First-principles data

When Co2AlSiGe2 (P-4m2) is calculated with LAK (remark: doubtful: it includes the strain energy of another functional's geometry), the CoSiGe–CoAlGe mixing energy (P4/nmm endmembers as reference) is -14.19 meV atom⁻¹.